Crystal & System & Functional & Remark & Electronic energy difference (sextet minus quartet) [eV] & Relative electronic energy of the doublet state (quartet = 0) [eV] \\
\hline
gaseous Mo(CO)⁻ & quartet, anion of: carbonylmolybdenum & ωB97M-V//ωB97X-D3(BJ) & a ground state's spin is unsure; spin-contaminated & 0.31 & 0.34 \\